Simulation summary

GB diffusion of B in the Σ5 (210)[001] symmetric tilt GB of fcc Cu by DFT (r2SCAN) (remark: this method missed its lab check; may depend on the cell's width) -> barrier to interstitial diffusion of B along [1-20] 1.45 eV
B diffusion along the fcc-Ir (001) Σ5 twist grain boundary by DFT (r2SCAN) (remark: this method missed its lab check) -> barrier to interstitial diffusion of B along [-130] 1.81 eV
interfacial diffusion of B at the Rh(111)/α-quartz SiO2(0001) coincidence interface with O termination, near-coincidence 13:4 cell, rotated through 13.9°, SiO2 layer under -1.5% and -1.5% in-plane strain by RPBE (remark: the same calculation in r2SCAN missed its lab check; an idealized interface; metastable, as the host can rebuild around the defect; a path might leave an antisite behind; some host atoms leave their sites in the lowest form) -> barrier to interstitial diffusion of B along [-101] 1.39 eV, barrier to interstitial diffusion of B along [1-21] 1.39 eV